First-principles data

With rVV10, we obtain for SiS2-type beryllium dichloride (+3.6% biaxial strain in the (001) plane) a harmonic mean of the directional hole effective masses of 3.183 m_e, an energy difference ΔE with respect to the unstrained lattice of 3.312 meV/atom and an average in-plane normal stress (+ tensile, − compressive) of 0.739 GPa.
Calculations on TaNb5AsP5 in Cm (+2.25% shear strain between [001] and [010]) with rSCAN yield a density of electronic states g(E) within roughly 0.4 eV on either side of the Fermi level of 0.226 states/eV per atom.
With HSE03, we obtain for bismuth sulphide (Bi2S3) in No. 62 (on the lattice of Bi2Se3) a computed minimum vertical band gap of 1.870 eV.
With GW (G₀W₀@PBE), we obtain for SnHfO4 in No. 65 a computed band gap of 3.68 eV.
Experiment gives unstrained AlN (adamantine, P63mc) a band gap of 6.2 eV (300 K). With GW (G₀W₀@LDA), we obtain for wurtzite AlN in P63mc (-2.4% biaxial strain in the (0001) plane) a computed band gap of 6.46 eV.
With PET-OMat-S (machine-learned potential), we obtain for Mg3Bi in Pm-3m a mean atomic volume of 24.8 A^3/atom.
Calculations on HfCo6Ge6 in No. 191 (+1% uniaxial strain along [11-20]) with DFT-PBE yield a density of electronic states g(E) within roughly 0.4 eV on either side of the Fermi level of 0.682 states/eV per atom.
With DFT-PBE, we obtain for Cd3ZnTe2Se2 in Cmm2 (+1% biaxial strain in the (010) plane) a harmonic mean of the directional hole effective masses of 0.137 m_e, an energy difference ΔE with respect to the unstrained lattice of 1.164 meV/atom and an average in-plane normal stress (+ tensile, − compressive) of 0.707 GPa.
Calculations on a two-dimensional (2D) nanosheet of gallium monosulfide (GaS) with DFT-HSE06 yield an ionization energy of 6.82 eV.
Calculations on GeSi2N4 in No. 11 (+1% uniaxial strain along [010]) with GFN1-xTB (tight binding) yield a harmonic mean of the directional hole effective masses of 2.089 m_e, an energy difference ΔE with respect to the unstrained lattice of 1.072 meV/atom and a uniaxial stress σ (positive in tension) of 2.972 GPa.
Calculations on NbMo3S4Se4 in No. 6 with AM05 (remark: doubtful) yield a density of electronic states g(E) within roughly 0.4 eV on either side of the Fermi level of 0.256 states/eV per atom.
Calculations on Cs2NaCoF6 in No. 225 (-1% uniaxial strain along [111]) with DFT-PBE (remark: doubtful: the average over energy may be far from the value at the Fermi level itself, and can even change the other way) yield a density of electronic states g(E) within roughly 0.2 eV on either side of the Fermi level of 0.757 states/eV per atom.
With DFT-PBE, we obtain for CoNiGeSi in No. 4 (-1.5% biaxial strain in the (010) plane) an a-axis length of 4.507 Å, a lattice parameter b of 4.629 Å, a cell length c of 4.516 Å, a D_calc of 7.697 g/cm³, an average nearest-neighbor distance ⟨d_NN⟩ of 2.359 Å and a shortest Si–neighbor distance in the first coordination shell of 2.339 Å.
With DFT-PBE, we obtain for gamma-trisilicon tetranitride in No. 227 a relative energy E_rel (reference: P63/m structure) of 84.79 meV/atom.
With DFT-PBE, we obtain for NbZrO4 in No. 115 (+0.5% biaxial strain in the (100) plane) a density of electronic states g(E) within roughly 0.2 eV on either side of the Fermi level of 0.653 states/eV per atom, an energy difference ΔE with respect to the unstrained lattice of 0.348 meV/atom and an average in-plane normal stress (+ tensile, − compressive) of 1.302 GPa.
With rSCAN, we obtain for CdCuO2 in No. 156 a net magnetic moment μ of 0.24 μB/atom.
Calculations on ordered SnS1.75Se0.25 in No. 160 (-0.75% uniaxial strain along [1-100]) with DFT-PBE yield a computed minimum vertical band gap of 0.960 eV.
Calculations on Zr5CuSn3 in No. 193 (+1.5% uniaxial strain along [0001]) with DFT-PBEsol yield a density of electronic states g(E) within roughly 0.4 eV on either side of the Fermi level of 0.787 states/eV per atom, an energy difference ΔE with respect to the unstrained lattice of 2.663 meV/atom and a uniaxial stress σ (positive in tension) of 2.805 GPa.
Calculations on wurtzite GaP in P63mc with PET-OMAD-S (machine-learned potential) yield a relative energy vs. the sphalerite-type polymorph of 6.24 meV/atom.
With DFT (LDA), we obtain for Ta2W2Ge3Si5 in No. 6 a density of electronic states g(E) within roughly 0.4 eV on either side of the Fermi level of 0.241 states/eV per atom.
With GFN1-xTB (tight binding), we obtain for B2NP in No. 156 (+1% uniaxial strain along [1-100], other dimensions held) an energy difference ΔE with respect to the unstrained lattice of 1.180 meV/atom and a uniaxial stress σ (positive in tension) of 4.128 GPa.
Calculations on Sc2GeSiO7 in No. 8 with MACE-MPA-0 (machine-learned potential) (remark: without LO-TO splitting) yield an ω_max(Γ) of 1013 cm-1.
Calculations on ordered MoS0.25Se1.75 in No. 6 (-1% uniaxial strain along [100]) with GFN1-xTB (tight binding) (remark: doubtful: it relaxed to a cell whose proportions differ from the given one's by over 8%) yield a CBM effective mass of 1.03 m_e.
Calculations on CaSi6N8 in No. 44 with PBEsol+D3 yield a harmonic mean of the directional hole effective masses of 1.475 m_e.